PBE0-D3(BJ)//ωB97X-D3(BJ) gives the gas-phase dissociative ionization e⁻ + Ta(NtBu)(NH2)2 → Ta(NH2)2⁺ + NtBu + 2 e⁻ (remark: not checked against measurements; a ground state's spin is unsure) a thermochemical threshold at 0 K of 12.22 eV.

B2GP-PLYP-D3(BJ)//ωB97X-D3(BJ) gives the gas-phase reaction e + CF3CH2OH → CH2OH⁺ + CF3 + 2e (parent molecule: 2,2,2-trifluoroethanol) (remark: this method's mean absolute error is over its lab check's limit) a thermochemical threshold at 0 K of 11.48 eV.

B2GP-PLYP-D3(BJ)//ωB97X-D3(BJ) gives the gas-phase dissociative ionization e⁻ + Ru(Me-amd)2(CO) → Ru(Me-amd)2⁺ + CO + 2 e⁻ (Me-amd: N,N'-dimethylacetamidinato) (remark: not checked against measurements; a ground state's spin is unsure) a thermochemical threshold at 0 K of 7.99 eV.

PBE0-D3(BJ)//ωB97X-D3(BJ) predicts that the SiF2 + Cl⁻ channel of DEA to gaseous SiF2Cl (remark: not checked against measurements) has a thermochemical threshold at 0 K of -0.72 eV.

PBE0-D3(BJ)//ωB97X-D3(BJ) predicts that the gas-phase dissociative ionization e⁻ + C2HF3 → CF2=CH⁺ + F + 2 e⁻ (parent molecule: trifluoroethylene) (remark: a ground state's spin is unsure) has a thermochemical threshold at 0 K of 15.17 eV.

r2SCAN-D4//ωB97X-D3(BJ) gives the gas-phase dissociative ionization e⁻ + Ni(OMe) → Ni⁺ + OCH3 + 2 e⁻ (remark: not checked against measurements; the double hybrid and the other functionals disagree) a thermochemical threshold at 0 K of 11.05 eV.

PBE0-D3(BJ)//ωB97X-D3(BJ) predicts that the gas-phase dissociative ionization e⁻ + Co(CO)2(NO)(N2) → Co(CO)(NO)(N2)⁺ + CO + 2 e⁻ (remark: not checked against measurements) has a thermochemical threshold at 0 K of 8.70 eV.

ωB97M-V//ωB97X-D3(BJ) predicts that gas-phase negative ion formation via e⁻ + YCl3 → YCl2⁻ + Cl (remark: not checked against measurements) has a thermochemical threshold at 0 K of 3.76 eV.

r2SCAN-D4//ωB97X-D3(BJ) gives the gas-phase dissociative electron attachment e⁻ + HfCl2(OMe) → HfCl(OMe)⁻ + Cl (remark: not checked against measurements) a thermochemical threshold at 0 K of 4.66 eV.

PBE0-D3(BJ)//ωB97X-D3(BJ) gives the gas-phase dissociative electron attachment e⁻ + RuCp(allyl)(CO) → RuCp(CO) + allyl⁻ (remark: not checked against measurements) a thermochemical threshold at 0 K of 3.13 eV.

PBE0-D3(BJ)//ωB97X-D3(BJ) gives the gas-phase dissociative electron attachment e⁻ + Ge(SiH3)3 → Ge(SiH3)2 + SiH3⁻ (remark: not checked against measurements) a thermochemical threshold at 0 K of 1.09 eV.

r2SCAN-D4//ωB97X-D3(BJ) gives the gas-phase dissociative electron attachment e⁻ + HNEt2 → CH3CH2NHCH2 + CH3⁻ (parent molecule: diethylamine) (remark: not checked against measurements) a thermochemical threshold at 0 K of 3.24 eV.

ωB97M-V//ωB97X-D3(BJ) gives the gas-phase ion-pair formation e⁻ + GaMe2(StBu) → GaMe(StBu)⁺ + CH3⁻ + e⁻ (remark: not checked against measurements) a thermochemical threshold at 0 K of 9.16 eV.

B2GP-PLYP-D3(BJ)//ωB97X-D3(BJ) gives the InH + H⁻ channel of DEA to gaseous InH2 (remark: not checked against measurements) a thermochemical threshold at 0 K of 0.80 eV.

ωB97M-V//ωB97X-D3(BJ) gives the gas-phase ion-pair formation e⁻ + MoCl3(PMe3)2 → MoCl2(PMe3)2⁺ + Cl⁻ + e⁻ (remark: not checked against measurements; a ground state's spin is unsure) a thermochemical threshold at 0 K of 6.03 eV.

PBE0-D3(BJ)//ωB97X-D3(BJ) gives the gas-phase dissociative electron attachment e⁻ + AlBr3(NHMe2) → AlBr3⁻ + HNMe2 (remark: not checked against measurements) a thermochemical threshold at 0 K of 0.20 eV.

r2SCAN-D4//ωB97X-D3(BJ) predicts that the WBr4 + Br⁺ + 2e⁻ channel in the electron ionization of gas-phase WBr5 (remark: not checked against measurements) has a thermochemical threshold at 0 K of 14.00 eV.

CCSD(T)//ωB97X-D3(BJ) gives the gas-phase dissociative ionization e⁻ + TiCl2(NH2) → TiCl2 + NH2⁺ + 2 e⁻ (remark: not checked against measurements) a thermochemical threshold at 0 K of 15.13 eV.

B2GP-PLYP-D3(BJ)//ωB97X-D3(BJ) gives e + AsCl3 → Cl + AsCl2+ + 2e (dissociative ionization, gas phase) (remark: not checked against measurements) a thermochemical threshold at 0 K of 11.71 eV.

B2GP-PLYP-D3(BJ)//ωB97X-D3(BJ) gives the CFClI + Cl⁺ + 2e⁻ channel in the electron ionization of gas-phase CFCl2I (remark: this method's mean absolute error is over its lab check's limit) a thermochemical threshold at 0 K of 15.95 eV.

PBE0-D3(BJ)//ωB97X-D3(BJ) predicts that the dipolar dissociation (DD) channel e⁻ + MoO2HCl → H⁻ + [MoO2Cl]⁺ + e⁻ (gas phase) (remark: not checked against measurements) has a thermochemical threshold at 0 K of 11.62 eV.

PBE0-D3(BJ)//ωB97X-D3(BJ) predicts that the reaction Ir(O2CH)(g) + e⁻ → Ir⁺(g) + O2CH⁻(g) + e⁻ (remark: not checked against measurements; a ground state's spin is unsure) has a thermochemical threshold at 0 K of 8.51 eV.

CCSD(T)//ωB97X-D3(BJ) predicts that the dipolar dissociation (DD) channel e⁻ + ZnClI → I⁻ + [ZnCl]⁺ + e⁻ (gas phase) (remark: not checked against measurements) has a thermochemical threshold at 0 K of 9.22 eV.

B2GP-PLYP-D3(BJ)//ωB97X-D3(BJ) predicts that the gas-phase dissociative electron attachment e⁻ + RuCpEt(CO)2 → RuEt(CO)2⁻ + Cp (remark: not checked against measurements) has a thermochemical threshold at 0 K of 1.98 eV.